SbI3Br2Cl6 in P-1; r²SCAN+rVV10; per-atom electron population of the occupied Sb(5s) states: 1.3; DOS-weighted average of E − E<sub>VBM</sub> over occupied Sb 5s states: -11.15 eV; per-atom electron population of the occupied Sb(5p) states: 2.2; per-atom electron population of the occupied I(5p) states: 4.7; DOS-weighted average of E − E<sub>VBM</sub> over occupied I 5p states: -2.29 eV; per-atom electron population of the occupied Br(4p) states: 5.2
KNb<sub>3</sub>O<sub>6</sub>(TeO<sub>3</sub>)<sub>2</sub> in Pbcm; r2SCAN meta-GGA; per-atom electron population of the occupied Te(5p) states: 1.8; DOS-weighted average of E − E<sub>VBM</sub> over occupied Te 5p states: -3.99 eV; per-atom electron population of the occupied O(2p) states: 4.9; DOS-weighted average of E − E<sub>VBM</sub> over occupied O 2p states: -2.29 eV
CaAc<sub>2</sub>NpO<sub>6</sub> in P2<sub>1</sub>/c; r²SCAN+U; per-atom electron population of the occupied Ac(6d) states: 1.1; DOS-weighted average of E − E<sub>VBM</sub> over occupied Ac 6d states: -3.45 eV; per-atom electron population of the occupied Ac(5f) states: 0.4; DOS-weighted average of E − E<sub>VBM</sub> over occupied Ac 5f states: -2.95 eV; per-atom electron population of the occupied Np(6d) states: 1.4; DOS-weighted average of E − E<sub>VBM</sub> over occupied Np 6d states: -3.83 eV
Ru<sub>2</sub>MnGa in P4/mmm; r2SCAN meta-GGA; per-atom electron population of the occupied Ga(4p) states: 2.3; centre of gravity of the occupied Ga 4p states with respect to the Fermi energy: -3.64 eV
Au<sub>6</sub>In<sub>2</sub>Si in R-3m; r2SCAN meta-GGA; per-atom electron population of the occupied Si(3p) states: 3.1; centre of gravity of the occupied Si 3p states with respect to the Fermi energy: -4.86 eV
AgTeO<sub>2</sub>(NO<sub>3</sub>) in Pbcn; r2SCAN meta-GGA; per-atom electron population of the occupied Te(5p) states: 1.9; DOS-weighted average of E − E<sub>VBM</sub> over occupied Te 5p states: -4.95 eV; per-atom electron population of the occupied O(2p) states: 4.7; DOS-weighted average of E − E<sub>VBM</sub> over occupied O 2p states: -3.77 eV
Ta<sub>3</sub>N<sub>5</sub> (tantalum(V) nitride) in Cmcm; r2SCAN meta-GGA; per-atom electron population of the occupied Ta(5d) states: 2.5; DOS-weighted average of E − E<sub>VBM</sub> over occupied Ta 5d states: -4.04 eV; per-atom electron population of the occupied N(2p) states: 4.2; DOS-weighted average of E − E<sub>VBM</sub> over occupied N 2p states: -3.05 eV
CuZn2SbSe4 in I-42m; r²SCAN+rVV10; per-atom electron population of the occupied Cu(3d) states: 9.8; DOS-weighted average of E − E<sub>VBM</sub> over occupied Cu 3d states: -2.17 eV; per-atom electron population of the occupied Zn(3d) states: 10; DOS-weighted average of E − E<sub>VBM</sub> over occupied Zn 3d states: -7.65 eV; per-atom electron population of the occupied Sb(5s) states: 2.0; DOS-weighted average of E − E<sub>VBM</sub> over occupied Sb 5s states: -9.03 eV
Ce<sub>3</sub>Y<sub>5</sub>N<sub>8</sub> in R-3m; r2SCAN meta-GGA; per-atom electron population of the occupied Ce(5d) states: 1.7; centre of gravity of the occupied Ce 5d states with respect to the Fermi energy: -3.23 eV; per-atom electron population of the occupied Ce(4f) states: 1.0; centre of gravity of the occupied Ce 4f states with respect to the Fermi energy: -1.17 eV; per-atom electron population of the occupied Y(4d) states: 1.4; centre of gravity of the occupied Y 4d states with respect to the Fermi energy: -3.03 eV
Cs<sub>2</sub>SrThSe<sub>4</sub> in P2/m; r²SCAN+rVV10; per-atom electron population of the occupied Cs(5p) states: 6.0; DOS-weighted average of E − E<sub>VBM</sub> over occupied Cs 5p states: -8.04 eV; per-atom electron population of the occupied Th(6d) states: 2.3; per-atom electron population of the occupied Th(5f) states: 0.6; DOS-weighted average of E − E<sub>VBM</sub> over occupied Th 5f states: -0.81 eV; per-atom electron population of the occupied Se(4p) states: 5.0
Pb<sub>2</sub>HoAl<sub>3</sub>O<sub>8</sub> in Pn-3m; r2SCAN meta-GGA; per-atom electron population of the occupied Al(3p) states: 0.7; DOS-weighted average of E − E<sub>VBM</sub> over occupied Al 3p states: -3.34 eV; per-atom electron population of the occupied O(2p) states: 5.1; DOS-weighted average of E − E<sub>VBM</sub> over occupied O 2p states: -2.17 eV
KCuCrCl<sub>6</sub> in C2; r²SCAN+U+rVV10; per-atom electron population of the occupied K(3p) states: 6.0; DOS-weighted average of E − E<sub>VBM</sub> over occupied K 3p states: -11.63 eV; per-atom electron population of the occupied Cu(3d) states: 9.3; DOS-weighted average of E − E<sub>VBM</sub> over occupied Cu 3d states: -3.37 eV; per-atom electron population of the occupied Cr(3d) states: 4.4; DOS-weighted average of E − E<sub>VBM</sub> over occupied Cr 3d states: -2.11 eV
YRuSn<sub>2</sub> in Cmcm; r2SCAN meta-GGA; per-atom electron population of the occupied Y(4d) states: 2.1; centre of gravity of the occupied Y 4d states with respect to the Fermi energy: -2.46 eV; per-atom electron population of the occupied Ru(4d) states: 7.6; centre of gravity of the occupied Ru 4d states with respect to the Fermi energy: -1.95 eV; per-atom electron population of the occupied Sn(5s) states: 1.3; centre of gravity of the occupied Sn 5s states with respect to the Fermi energy: -7.93 eV
ZrV<sub>4</sub>S<sub>8</sub> in P6<sub>3</sub>/mmc; r2SCAN meta-GGA; per-atom electron population of the occupied Zr(4d) states: 2.6; per-atom electron population of the occupied V(3d) states: 3.9; DOS-weighted average of E − E<sub>VBM</sub> over occupied V 3d states: -2.39 eV; per-atom electron population of the occupied S(3p) states: 4.5; DOS-weighted average of E − E<sub>VBM</sub> over occupied S 3p states: -3.99 eV
Ti2IrPdCu2Ga2 in P-4m2; r2SCAN meta-GGA; per-atom electron population of the occupied Cu(3d) states: 9.7; centre of gravity of the occupied Cu 3d states with respect to the Fermi energy: -3.42 eV; per-atom electron population of the occupied Ga(4s) states: 1.2; centre of gravity of the occupied Ga 4s states with respect to the Fermi energy: -7.52 eV; per-atom electron population of the occupied Ga(4p) states: 2.7; centre of gravity of the occupied Ga 4p states with respect to the Fermi energy: -3.64 eV
NaBiCoF6 in P-31c; r²SCAN+U; per-atom electron population of the occupied Bi(6s) states: 1.9; DOS-weighted average of E − E<sub>VBM</sub> over occupied Bi 6s states: -8.09 eV; per-atom electron population of the occupied Bi(6p) states: 0.9; DOS-weighted average of E − E<sub>VBM</sub> over occupied Bi 6p states: -5.02 eV; per-atom electron population of the occupied Co(3d) states: 7.1; DOS-weighted average of E − E<sub>VBM</sub> over occupied Co 3d states: -2.09 eV
C<sub>17</sub>H<sub>16</sub>N<sub>2</sub>O<sub>3</sub> in P-1; r²SCAN+rVV10; per-atom electron population of the occupied C(2p) states: 2.8; DOS-weighted average of E − E<sub>VBM</sub> over occupied C 2p states: -5.45 eV; per-atom electron population of the occupied H(1s) states: 0.7; DOS-weighted average of E − E<sub>VBM</sub> over occupied H 1s states: -6.21 eV; per-atom electron population of the occupied O(2p) states: 4.3; DOS-weighted average of E − E<sub>VBM</sub> over occupied O 2p states: -4.56 eV
Ti<sub>2</sub>Nb<sub>2</sub>VB<sub>6</sub> in Cmmm; r2SCAN meta-GGA; per-atom electron population of the occupied Ti(3d) states: 2.9; centre of gravity of the occupied Ti 3d states with respect to the Fermi energy: -2.12 eV; per-atom electron population of the occupied Nb(4d) states: 4.1; centre of gravity of the occupied Nb 4d states with respect to the Fermi energy: -2.71 eV; per-atom electron population of the occupied V(3d) states: 3.8; centre of gravity of the occupied V 3d states with respect to the Fermi energy: -2.61 eV
Pd<sub>4</sub>AgP in C2/c; r2SCAN meta-GGA; per-atom electron population of the occupied Pd(4d) states: 9.2; centre of gravity of the occupied Pd 4d states with respect to the Fermi energy: -3.01 eV; per-atom electron population of the occupied Ag(4d) states: 9.9; centre of gravity of the occupied Ag 4d states with respect to the Fermi energy: -4.23 eV; per-atom electron population of the occupied P(3p) states: 3.3; centre of gravity of the occupied P 3p states with respect to the Fermi energy: -5.61 eV
La4AgGeN in Cmcm; r2SCAN meta-GGA; per-atom electron population of the occupied La(5d) states: 1.9; centre of gravity of the occupied La 5d states with respect to the Fermi energy: -1.74 eV; per-atom electron population of the occupied La(4f) states: 0.2; centre of gravity of the occupied La 4f states with respect to the Fermi energy: -1.81 eV; per-atom electron population of the occupied Ag(4d) states: 9.7; centre of gravity of the occupied Ag 4d states with respect to the Fermi energy: -5.05 eV
Fe<sub>13</sub>Ge<sub>2</sub> in P-1; r2SCAN meta-GGA; per-atom electron population of the occupied Fe(3d) states: 6.8; centre of gravity of the occupied Fe 3d states with respect to the Fermi energy: -2.50 eV; per-atom electron population of the occupied Ge(4s) states: 1.5; centre of gravity of the occupied Ge 4s states with respect to the Fermi energy: -9.84 eV; per-atom electron population of the occupied Ge(4p) states: 3.3; centre of gravity of the occupied Ge 4p states with respect to the Fermi energy: -4.53 eV
TiTaMoRh in F-43m; r2SCAN meta-GGA; per-atom electron population of the occupied Ti(3d) states: 2.7; centre of gravity of the occupied Ti 3d states with respect to the Fermi energy: -2.38 eV; per-atom electron population of the occupied Ta(5d) states: 3.8; centre of gravity of the occupied Ta 5d states with respect to the Fermi energy: -3.00 eV; per-atom electron population of the occupied Mo(4d) states: 5.6; centre of gravity of the occupied Mo 4d states with respect to the Fermi energy: -2.26 eV
NaScTe<sub>4</sub> in P4/nbm; r²SCAN+rVV10; per-atom electron population of the occupied Sc(3d) states: 1.8; DOS-weighted average of E − E<sub>VBM</sub> over occupied Sc 3d states: -2.78 eV; per-atom electron population of the occupied Te(5s) states: 1.8; DOS-weighted average of E − E<sub>VBM</sub> over occupied Te 5s states: -11.79 eV; per-atom electron population of the occupied Te(5p) states: 4.4; DOS-weighted average of E − E<sub>VBM</sub> over occupied Te 5p states: -3.38 eV
Sc<sub>2</sub>InN in P6<sub>3</sub>/mmc; r2SCAN meta-GGA; per-atom electron population of the occupied N(2p) states: 4.2; centre of gravity of the occupied N 2p states with respect to the Fermi energy: -4.15 eV
Sr<sub>5</sub>Ir<sub>2</sub>Zn<sub>5</sub> in C2/m; r2SCAN meta-GGA; per-atom electron population of the occupied Ir(5d) states: 8.8; centre of gravity of the occupied Ir 5d states with respect to the Fermi energy: -2.02 eV; per-atom electron population of the occupied Zn(3d) states: 10; centre of gravity of the occupied Zn 3d states with respect to the Fermi energy: -7.31 eV
SrAg<sub>8</sub>Ga<sub>4</sub> in I4/mmm; r2SCAN meta-GGA; per-atom electron population of the occupied Ag(4d) states: 9.8; centre of gravity of the occupied Ag 4d states with respect to the Fermi energy: -5.17 eV; per-atom electron population of the occupied Ga(4s) states: 1.3; centre of gravity of the occupied Ga 4s states with respect to the Fermi energy: -6.88 eV; per-atom electron population of the occupied Ga(4p) states: 2.7; centre of gravity of the occupied Ga 4p states with respect to the Fermi energy: -3.42 eV
Zr2CoGa3 in P63/mmc; r2SCAN meta-GGA; per-atom electron population of the occupied Ga(4p) states: 2.4; centre of gravity of the occupied Ga 4p states with respect to the Fermi energy: -3.52 eV
Cs3Rb2CeF9 in P-3m1, No. 164; r2SCAN meta-GGA; per-atom electron population of the occupied Cs(5p) states: 5.9; DOS-weighted average of E − E<sub>VBM</sub> over occupied Cs 5p states: -5.71 eV; per-atom electron population of the occupied Rb(4p) states: 6.0; DOS-weighted average of E − E<sub>VBM</sub> over occupied Rb 4p states: -7.26 eV; per-atom electron population of the occupied Ce(5d) states: 1.2; DOS-weighted average of E − E<sub>VBM</sub> over occupied Ce 5d states: -3.29 eV
C14H10O2N2Cl2 in P-1; r²SCAN+rVV10; per-atom electron population of the occupied C(2p) states: 2.7; DOS-weighted average of E − E<sub>VBM</sub> over occupied C 2p states: -5.00 eV; per-atom electron population of the occupied H(1s) states: 0.7; DOS-weighted average of E − E<sub>VBM</sub> over occupied H 1s states: -6.29 eV; per-atom electron population of the occupied O(2p) states: 4.7; DOS-weighted average of E − E<sub>VBM</sub> over occupied O 2p states: -3.35 eV
LaMgRu<sub>2</sub>Ge<sub>2</sub> in P4mm; r2SCAN meta-GGA; per-atom electron population of the occupied Ge(4s) states: 1.4; centre of gravity of the occupied Ge 4s states with respect to the Fermi energy: -9.25 eV; per-atom electron population of the occupied Ge(4p) states: 2.9; centre of gravity of the occupied Ge 4p states with respect to the Fermi energy: -3.39 eV
LaGaAl in C2/m; r2SCAN meta-GGA; per-atom electron population of the occupied Ga(4p) states: 2.1; centre of gravity of the occupied Ga 4p states with respect to the Fermi energy: -2.32 eV; per-atom electron population of the occupied Al(3p) states: 2.0; centre of gravity of the occupied Al 3p states with respect to the Fermi energy: -2.83 eV
La<sub>4</sub>Ru<sub>2</sub>Ag<sub>3</sub> in C2/c; r2SCAN meta-GGA; per-atom electron population of the occupied Ag(4d) states: 9.8; centre of gravity of the occupied Ag 4d states with respect to the Fermi energy: -4.98 eV